First-principles data

the gas-phase EI fragmentation Si(SiH₃) + e⁻ → [SiH₃]⁺ + Si + 2e⁻ was studied in CCSD(T)//ωB97X-D3(BJ) (remark: not checked against measurements), where its E_th (thermochemical, 0 K) equals 10.57 eV. Within PBE0-D3(BJ) on r2SCAN+rVV10 geometries, the reaction Si-O + H2O → Si-OH + H-O of one molecule with one Si-O bond in H-free a-SiO_xC_y with 9 at.% C (cell composition Si₄₂C₁₀O₆₄) (attack on Si bonded to 4 O, cleaving one typical 1.63 Å bond to O that bridges 2 Si at 134°) (remark: the glass is a bond-switching model) is found to have a calculated E_LUMO − E_HOMO at Γ for the starting cell without the molecule of 7.16 eV and a calculated reactant-state energy gap of the cell at the Gamma point (molecule alongside) of 7.17 eV. scandium-doped GaN, hexagonal BN-like polymorph with planarity enforced, 41.7% cation-site doping (wz (0001) in-plane lattice, ε_∥ = -3%, 1 SQS, Ga₂₈Sc₂₀N₄₈) was studied in HSE06 on r2SCAN+rVV10 geometries (remark: not checked against measurements), where its energy relative to the wz film equals 465.9 meV per formula unit. Within rev-vdW-DF2, interstitial Si inside the layer in free-standing monolayer 2H-WS2 (remark: the same atoms are lower as another defect; such values missed their lab check) is found to have a (1+/0) level relative to the valence band maximum of 0.33 eV, a (1+/0) level's depth below the conduction band minimum of 1.54 eV, an ε(+1/0) vs. vacuum of -5.60 eV, a (0/1−) level relative to the valence band maximum of 1.77 eV, a (0/1−) level's depth below the conduction band minimum of 0.09 eV and an ε(0/-1) vs. vacuum of -4.16 eV. Within HSE, a Ge dangling bond back-bonded to three Ge atoms near the GeO₂/Ge(001) interface (1.5 Å on the germanium side of interface no. 2) (remark: one site in one model; one charge is only metastable; this method failed its lab check on Si and SiC) is found to have an energy level above the valence band of germanium for a vertical change of charge state from +1 to 0 of -0.25 eV, a Franck-Condon relaxation energy in charge state 0 after the vertical transition from +1 of 0.25 eV and an offset ΔQ of the potential energy minima in the configuration coordinate diagram, +1/0 of 4.0 amu^½ Å. One Kr atom in organosilicate glass (SiCOH) with CH2 as a quarter of its bridges (modelled as Si32C16O48H32) (at one cell's bottleneck, in a ring of 8 Si, 3 C and 5 O atoms, centred 1.83 Å from the nearest atom of the undisturbed glass, closest contact Kr to H 2.37 Å, at the transition state) was studied in r2SCAN+rVV10 (remark: the glass is a bond-switching model), where its Bader effective charge of krypton equals 0.02 e, its largest atomic displacement u_max (glass atoms only) equals 0.94 Å and its glass strain energy equals 0.48 eV. Within a collision-limit estimate on ωB97M(2)//PBE0-D3(BJ) with Lindemann falloff, the gas-phase reaction Al(iPr-amd)(CH3)2 → Al(CH3CH(CH3)NC(CH3)NCHCH3)(CH3)2 + CH3 (iPr-amd: N,N'-diisopropylacetamidinate) (remark: not checked against measurements) is found to have a log10 of the upper limit to the rate constant in s⁻¹ at 300 °C in 100 Pa of N₂ of -10.6. a single Cl-for-O substitution in an amorphous oxide with cation composition In:Ga:Zn = 1:3:6 (former O site (originally 3 × In at 2.12/2.29/2.41 Å, 1 × Zn at 2.15 Å)) was studied in HSE (remark: a learned potential made the glass; not checked against measurements; one site in one model; includes a lasting rearrangement of the glass), where its (1+/1−) level's depth below the conduction band minimum equals 0.16 eV. Within transition-state theory on optB88-vdW//r2SCAN+rVV10, the reaction MoO2(acac)2 → C10H13MoO6* + H* (by C-H scission; MoO2(acac)2 = bis(acetylacetonato)dioxomolybdenum) at a full inhibitor layer of aniline (bound by aniline → C6H6N* + ½ H2; 2.0 per nm²), less one molecule per cell, on bare W(110) (1.48 nm² cell, gas at 10 Pa) (remark: not checked against measurements; with estimated vibrations) is found to have a k_B T² d ln k/dT for the reaction from the adsorbed state at 250 °C of 0.30 eV, a log k (base 10, k in s⁻¹) for the surface reaction from the adsorbed state at 250 °C of 10.2, a log10 of the backward rate constant (s⁻¹) at 250 °C of 4.3 and a base-10 logarithm of the reactive sticking coefficient, 250 °C of 0.0. The reaction [C2H6N]* + Ru(EtCp)2 → EtCp* + [C2H6N]Ru(EtCp) (Ru(EtCp)2 = bis(ethylcyclopentadienyl)ruthenium) at a full inhibitor layer of bis(dimethylamino)dimethylsilane (bound by SiMe2(NMe2)2 → SiC4H12N* + C2H6N*; 1.1 per nm²) on clean TiN(100) surface (simulation cell cross-section 1.78 nm²) was studied in optB88-vdW//r2SCAN+rVV10 (remark: not checked against measurements; from a constrained structure, not a true saddle), where its transition-state energy referenced to the reactants at infinite separation equals 3.22 eV and its E_a from the adsorbed state equals 4.13 eV. Fe on Al's site at the inversion domain boundary of the type IDB* on (10-10) in AlN (P6₃mc, No. 186) (in the q = 0 charge state) was studied in r²SCAN, where its m_Fe at the fault-plane nearest site equals 3.88 μB and its m_Fe away from the fault (bulk-like site) equals 3.89 μB. The point defect Cl_O in YAG (Al₅Y₃O₁₂) was studied in DD-RSH-CAM (remark: a lower state may be missing; a charge may not be stable; the carriers may be the host's own; the host's gap may be too wide; this method missed its lab check), where its (0/1−) level relative to the valence band maximum equals 7.44 eV and its (0/1−) level's depth below the conduction band minimum equals 0.65 eV. NEt3 adsorbed on bare Cu(111) (undissociated, 1.14 molecules/nm²) was studied in r2SCAN+rVV10, where its shortest interfacial H-Cu bond, adsorbate H to substrate Cu equals 2.02 Å, its largest C-H bond length change, adsorbed minus free molecule equals 0.031 Å and its largest C-N bond length change, adsorbed minus free molecule equals -0.017 Å. Within r2SCAN+rVV10, polar orthorhombic (Pca21) ZrO2 with Ti on 6.25% of the cation sites ((111) film at +2% biaxial strain, one quasi-random Zr30Ti2O64 cell) is found to have a volume/cation of 34.42 Å3, an avg. polar displacement of anions vs. ideal fluorite lattice sites of 0.237 Å and a half the trace of the in-plane stress tensor (tensile positive) of 5.0 GPa. Within r²SCAN, the Si_Hf-C_O complex in o-HfO₂ (Pca2₁, No. 29) (ground-state structure at each charge state q) (remark: not checked against measurements) is found to have a relaxation volume (charge state +2, electron reservoir at the VBM) of -0.2 Å3, a relaxation volume in charge state +2 with the Fermi level at the conduction band minimum of 3.4 Å3, a linear strain dependence of the formation energy under in-plane biaxial tension on (001), defect charge +2, Fermi level pinned at the valence band edge of -141 meV/% and a dE_f/dε (uniaxial stress ∥ [100], tensile ε > 0, q = +2, E_F = E_VBM) of -203 meV/%. Mo(C6H6)2 adsorbed on a full inhibitor layer of bis(dimethylamino)dimethylsilane (bound by SiMe2(NMe2)2 + H* → SiC4H12N* + C2H7N; 1.8 per nm²), less one molecule per cell, on amorphous Al2O3 with 7.2 OH per nm² (1.11 nm² cell) was studied in HSE06-D3(BJ)//r2SCAN+rVV10 (remark: not checked against measurements; a structure isn't fully relaxed; one patch of a glass that a learned potential made; the slab has a lower form), where its molecular adsorption energy, E(surface + molecule) − E(surface) − E(molecule) equals -1.15 eV.